1. CoGeTe in Pbca, No. 61: r²SCAN density 8.09 g/cm³, energy above competing phases 19 meV/atom, cohesive energy 3.74 eV/atom
2. CaY<sub>15</sub>In<sub>15</sub>SiO<sub>48</sub> in P1, No. 1: HSE06 density 6.36 g/cm³, energy above competing phases 79 meV/atom
3. MnBe<sub>2</sub>As<sub>2</sub> in P-3m1, No. 164: HSE06 theoretical band gap 0.6 eV
4. Ba<sub>6</sub>Lu<sub>2</sub>Al<sub>4</sub>O<sub>15</sub> in P2/c, No. 13: r²SCAN formation energy -3.3 eV/atom
5. Ac2MgHfTe6 in P21/c: r²SCAN+rVV10 density 7.17 g/cm³, energy above competing phases 15 meV/atom, cohesive energy 4.57 eV/atom
6. ErPdGa<sub>2</sub> in Cmcm, No. 63: r²SCAN bulk modulus 112 GPa
7. MnCoP in Pnma, No. 62: r²SCAN bulk modulus 172 GPa
8. beta-calcium tetraborate, point defect V<sub>Ca</sub><sup>×</sup>: r²SCAN change of the net moment by a vacancy 1.99 μB
9. PdSn<sub>4</sub>Te<sub>4</sub> in R3m, No. 160: r²SCAN+rVV10 density 6.52 g/cm³, cohesive energy 3.23 eV/atom, states at Fermi level 0.266 per eV per atom
10. Ni<sub>7</sub>Ga<sub>2</sub>O<sub>10</sub>(1-13) slab in P-1, No. 2: r²SCAN ionization potential 4.9 eV
11. BaVReO<sub>7</sub> in P2<sub>1</sub>, No. 4: a learned potential, on slabs that it relaxed and DFT didn't mean surface energy of the equilibrium shape, from slabs that a learned potential relaxed and DFT didn't 0.49 J/m², share of the equilibrium shape on its main form of face, from slabs that a learned potential relaxed and DFT didn't 24 %, flatness of the equilibrium shape, from slabs that a learned potential relaxed and DFT didn't 1.06, elongation of the equilibrium shape, from slabs that a learned potential relaxed and DFT didn't 1.26, sphericity of the equilibrium shape, from slabs that a learned potential relaxed and DFT didn't 0.92
12. MgIn<sub>8</sub> in Immm, No. 71: r²SCAN+rVV10 bulk modulus 47 GPa